Calculated properties

With DFT-PBEsol, we obtain for PbFe5 (Cmmm, orthorhombic) a density of 10.32 g cm⁻³, a ⟨d_NN⟩ of 2.467 Å, a unit-cell edge length a of 3.158 Å, a unit-cell edge length b of 12.07 Å, a unit-cell edge length c of 4.107 Å and an average Pb-site bond length (8 nearest neighbors) of 2.638 Å.